Computed values

Q: What does r2SCAN+rVV10 give for a polar o-phase (Pca21) ZrO2 (001) film with 6 layers of metal ions and vacuum on both sides (polar axis along c, 1×2 supercell, positive face with 2 added OH⁻ and negative face with 2 added H⁺, 1 substitutional Nb on Zr and 1 substitutional N on O per 53 Å² cell, dopants in the middle layers) (remark: not checked against measurements)?
A: The effective coordination number averaged over Nb sites is 5.5, the average bond length around niobium is 2.022 angstrom, the mean QTAIM charge of Nb is 2.75 e, the mean N–cation coordination number is 4, the average bond length around nitrogen is 2.170 angstrom and the mean QTAIM charge of N is -1.56 e.